Simulation summary

The (11-20) surface plane of In<sub>4</sub>P<sub>3</sub>Sb (space group R3m, no. 160) (10.7 Å film) was studied in r2SCAN meta-GGA, where its mean distance to the nearest neighbour equals 2.575 Å, its distance between the film's outermost nuclei equals 9.882 Å and its shortest distance between two atoms equals 2.510 Å.
A (100) surface slab of Bi<sub>2</sub>In<sub>3</sub>Ba<sub>2</sub> (about 12 Å thick (on the ordered crystal's own axes), with Pb for the outermost Bi) was studied in DFT (PBEsol), where its mean distance to the nearest neighbour equals 3.167 Å, its height between the outermost atoms equals 9.398 Å and its distance from a replaced site to the nearest atom of the rest of the film equals 3.104 Å.
The (001) surface of HfAuIn (space group Cmcm) (5.1 Å film) was studied in r2SCAN meta-GGA, where its mean distance to the nearest neighbour equals 2.840 Å, its distance between the film's outermost nuclei equals 4.081 Å and its shortest distance between two atoms equals 2.748 Å.
Within HSE06 hybrid DFT, the (100) surface of Rb2AsOF5 (space group I4mm) (11.8 Å film) is found to have a mean distance to the nearest neighbour of 2.021 Å, a distance between the film's outermost nuclei of 11.22 Å and a shortest distance between two atoms of 1.652 Å.
The (0001) surface plane of Zn<sub>3</sub>Zr (space group P6<sub>3</sub>/mmc, no. 194) (4.3 Å film) was studied in r2SCAN meta-GGA, where its mean distance to the nearest neighbour equals 2.641 Å, its distance between the film's outermost nuclei equals 2.654 Å and its shortest distance between two atoms equals 2.609 Å.
The (11-20) surface plane of LaKSSe (space group R3m, no. 160) (6.5 Å film) was studied in HSE06 hybrid DFT, where its mean distance to the nearest neighbour equals 2.920 Å, its distance between the film's outermost nuclei equals 4.502 Å and its shortest distance between two atoms equals 2.713 Å.
Within DFT (PBEsol), a (110) film of Ti3TaNb (about 10 Å thick (on the ordered crystal's own axes), with Sc for the outermost Nb) is found to have a mean distance to the nearest neighbour of 2.691 Å, a height between the outermost atoms of 9.072 Å and a distance from a replaced site to the nearest atom of the rest of the film of 2.867 Å.
Within DFT (PBEsol), a (100) surface slab of AuNb<sub>2</sub> (about 8 Å thick, with Ta for the outermost Nb) is found to have a mean distance to the nearest neighbour of 2.715 Å, a height between the outermost atoms of 6.866 Å and a distance from a replaced site to the nearest atom of the rest of the film of 2.633 Å.
Within r2SCAN meta-GGA, the (11-20) surface plane of IrLaAs<sub>2</sub> (space group R-3m, no. 166) (4.1 Å film) is found to have a mean distance to the nearest neighbour of 2.554 Å, a distance between the film's outermost nuclei of 2.429 Å and a shortest distance between two atoms of 2.406 Å.
Within r2SCAN meta-GGA, the (11-20) surface plane of Ru<sub>5</sub>Mo<sub>2</sub> (space group R-3m, no. 166) (6.7 Å film) is found to have a mean distance to the nearest neighbour of 2.552 Å, a distance between the film's outermost nuclei of 5.252 Å and a shortest distance between two atoms of 2.495 Å.
Within r2SCAN meta-GGA, the (110) surface plane of RhMnTiHf (space group P4mm, no. 99) (6.5 Å film) (remark: doubtful) is found to have a mean distance to the nearest neighbour of 2.624 Å, a distance between the film's outermost nuclei of 4.745 Å and a shortest distance between two atoms of 2.542 Å.
Within DFT (PBEsol), the (110) surface of CrMn2C (space group Cmcm) (5.1 Å film) (remark: doubtful) is found to have a mean distance to the nearest neighbour of 2.034 Å, a distance between the film's outermost nuclei of 4.730 Å and a shortest distance between two atoms of 1.990 Å.